Calculated properties

r2SCAN+U predicts that Cu₃Co₂AlO₆ (copper cobalt aluminum oxide) (P-3m1, No. 164) has a bulk modulus B of 195 GPa.

r²SCAN predicts that Ca₃MgAl₆O₁₃ (calcium magnesium aluminum oxide) (R3m, No. 160) has a bulk modulus B of 103 GPa.

r²SCAN predicts that Sr₈Au₃Si₁₂ (strontium gold silicide) (Cmm2, No. 35) has a bulk modulus B of 62 GPa.

r²SCAN predicts that MgTi₃N₄ (magnesium titanium nitride) (R-3m, No. 166) has a bulk modulus B of 252 GPa.

r2SCAN+U gives In₃VO₄ (indium vanadium oxide) (P6₃, No. 173) a bulk modulus B of 13 GPa.

r2SCAN+U gives UWO₆ (uranium tungsten oxide) (P2₁, No. 4) a bulk modulus B of 49 GPa.

r²SCAN gives NiAs-type PtBi (P63/mmc) a bulk modulus B of 119 GPa.

r²SCAN predicts that SrRh₂Si₂ (strontium rhodium silicide) (I4/mmm, No. 139) has a bulk modulus B of 92 GPa.

r²SCAN gives MgFeH₃ (magnesium iron hydride) (Pm-3m, No. 221) a bulk modulus B of 125 GPa.

r²SCAN gives LiZr₄N₅ (lithium zirconium nitride) (I4/m, No. 87) a bulk modulus B of 230 GPa.

r²SCAN predicts that CdZn₂Sb₃ (cadmium zinc antimonide) (Pbca, No. 61) has a bulk modulus B of 51 GPa.

r²SCAN gives Ge3 N5 Nb1 (P-3m1, No. 164) a bulk modulus B of 86 GPa.

r²SCAN gives La₃NiO (lanthanum nickel oxide) (Pnma, No. 62) a bulk modulus B of 67 GPa.

Measurements on InP (F-43m) find a bulk modulus of 71.1 GPa (zincblende, ultrasonic). r²SCAN gives zincblende indium(III) phosphide a bulk modulus B of 68 GPa.

r²SCAN gives Ba₃InP₃ (barium indium phosphide) (Cmce, No. 64) a bulk modulus B of 42 GPa.

r2SCAN+rVV10 predicts that the Cu-In compound CuIn (P6/mmm, No. 191) has a bulk modulus B of 94 GPa.

r²SCAN predicts that Al₃CrS₆ (aluminum chromium sulfide) (R3, No. 146) has a bulk modulus B of 79 GPa.

r²SCAN predicts that WB6O12 (R-3) has a bulk modulus B of 40 GPa.

r²SCAN predicts that the Rb-Mg-Tl-Sn compound Rb₆MgTl₆Sn₆ (R-3, No. 148) has a bulk modulus B of 15 GPa.

r2SCAN+rVV10 gives Ag2 Ba2 K1 Li1 Po2 Te4 (Pmmn, No. 59) a bulk modulus B of 34 GPa.

r²SCAN gives Hf1 Li2 Mg1 N8 Y2 Zr3 (Cm, No. 8) a bulk modulus B of 186 GPa.

r²SCAN gives Pt₃Ge₂ (platinum germanide) (Cmcm, No. 63) a bulk modulus B of 188 GPa.

r²SCAN predicts that F4 O5 Ta3 (P2₁, No. 4) has a bulk modulus B of 109 GPa.

r2SCAN+rVV10 predicts that MgHgZn₂Se₄ (magnesium mercury zinc selenide) (I-42m, No. 121) has a bulk modulus B of 59 GPa.

In the lab, MoS2 (P63/mmc) shows a bulk modulus of 53.4 GPa. r2SCAN+rVV10 predicts that 2H-molybdenum disulphide has a bulk modulus B of 55 GPa.

r2SCAN+rVV10 gives CdBe₄Te₅ (cadmium beryllium telluride) (P-4m2, No. 115) a bulk modulus B of 57 GPa.

r²SCAN predicts that Ca3 Ge2 Mg6 Si3 (P6₃/m, No. 176) has a bulk modulus B of 56 GPa.

r²SCAN predicts that F2 O23 Si10 Zn4 (P1, No. 1) has a bulk modulus B of 39 GPa.

r²SCAN predicts that the Ba-Mg-Au compound Ba₃MgAu₃ (C2/m, No. 12) has a bulk modulus B of 30 GPa.

r²SCAN gives KWMo₂Te₃ (potassium tungsten molybdenum telluride) (P2₁/m, No. 11) a bulk modulus B of 31 GPa.

r²SCAN predicts that FeB-type hafnium monoboride (Pnma, No. 62) has a bulk modulus B of 204 GPa.

PBEsol gives Zr₄Au₂B (zirconium gold boride) (Fd-3m, No. 227) a bulk modulus B of 149 GPa.